Task: estimate the r2SCAN+rVV10 result for VMo₃Se₈ (space group P6̄m2, #187) (T = 600 K).
Answer: lattice thermal conductivity 14 W/(m K), isotopically pure lattice thermal conductivity 15 W/(m K), lattice thermal conductivity in 100 nm grains 8.8 W/(m K), lattice thermal diffusivity 7.3 mm²/s, isochoric heat capacity 1.96 MJ/(m³ K) and heat capacity weighted anharmonic linewidth percent of frequency 0.97

Task: estimate the r²SCAN result for farringtonite trimagnesium phosphate (T = 300 K).
Answer: lattice thermal conductivity (a) 9.6 W/(m K), lattice thermal conductivity (b) 5.7 W/(m K) and lattice thermal conductivity (c) 8.9 W/(m K)

Task: estimate the r2SCAN+U result for schafarzikite-type MnSb₂O₄ (T = 600 K).
Answer: lattice thermal conductivity (a) 1.3 W/(m K), lattice thermal conductivity (b) 1.3 W/(m K) and lattice thermal conductivity (c) 1.8 W/(m K)

Task: estimate the r²SCAN result for Mg₂CoH₅ (magnesium cobalt hydride) (space group P4/nmm, #129) (T = 300 K).
Answer: lattice thermal conductivity 8.9 W/(m K), isotopically pure lattice thermal conductivity 9.1 W/(m K), lattice thermal conductivity in 100 nm grains 6.6 W/(m K), lattice thermal diffusivity 3.3 mm²/s, isochoric heat capacity 2.67 MJ/(m³ K) and heat capacity weighted anharmonic linewidth percent of frequency 6.0